* a Si vacancy near the interface of SiO2 on the polar faces of 4H-SiC, 3.2 Å into the 4H-SiC from interface 1, the Si face, (0001), of 4H-SiC against SiO2: HISS (remark: one site in one model; the same calculation in HSE06 missed its lab check) transition level above valence band of 4H-SiC (-1/-2) 2.62 eV, transition level above valence band of 4H-SiC (-2/-3) 3.11 eV